First-principles data

At the r2SCAN with a full core hole level, an O atom (neighbours Ga at 1.83 Å (which has 4 O), Zn at 1.94 Å (4 O), In at 2.08 Å (4 O)) in low-density a-InGaZnO$_{4}$ (ρ = 4.75 g/cm³) (defect-free, quenched sample 4, 1 eV broadening, energy scale calibrated to ZnO's measured peak) (remark: such values missed their lab check; a learned potential made the glass) shows an O K-edge XANES onset energy at σ = 0.25 Mb of 531.95 eV, an intensity-weighted mean energy of the O K-edge absorption (528–548 eV) of 538.72 eV, an E$_{peak}$ (O K-edge XAS, peak 1 of 3) of 535.8 eV, an energy of the 2nd of 3 maxima in the oxygen K-edge X-ray absorption spectrum of 538.8 eV and a photon energy at the 3rd of 3 O K-edge absorption maxima of 544.8 eV.